{"formula": "WMo₂", "sg": "Fmmm, no. 69", "case": "(001) plane strained biaxially by -1.5%", "xc": "RPBE", "mean density of states in a window of roughly ±0.2 eV centred on EF [states/eV per atom]": 0.540, "⟨vF⟩ [10⁵ m/s]": 7.754}
{"formula": "Sr₃HfTi₂O₉", "sg": "P4/mmm, no. 123", "case": "(110) plane strained biaxially by -0.8%", "xc": "PBEsol", "E_strained − E_unstrained [meV/atom]": 2.010, "average in-plane stress (σxx + σyy)/2 (tensile > 0) [GPa]": -2.997}
{"formula": "Cu3VO4", "sg": "I-42m", "case": "+3% uniaxial strain along [100], other dimensions held", "xc": "MACE-MPA-0 (machine-learned potential)", "E_strained − E_unstrained [meV/atom]": 4.870, "uniaxial tensile stress (negative in compression) [GPa]": 4.147}
{"formula": "Cu₂CoSnS₄ (CCoTS)", "sg": "Fmm2, no. 42", "case": "biaxially strained by +2% in the (001) plane, cell otherwise fixed", "xc": "PET-OMat-S+D3(BJ) (machine-learned potential)", "E_strained − E_unstrained [meV/atom]": 8.308, "average in-plane stress (σxx + σyy)/2 (tensile > 0) [GPa]": 3.385}